DFT results

formula & space group & case & functional & ionisation energy [eV] \\
\hline
K₂CeHgF₈ (112) & P4/n & - & r2SCAN & 7.03 \\
beta-Ga₂O₃ (100) & - & - & r2SCAN & 7.31 \\
SrPb2Hf2S7 & Cmc21 & (100) surface & r2SCAN & 5.34 \\
Hf₂TiO₆ (001) & P2₁2₁2₁ & - & r2SCAN & 7.05 \\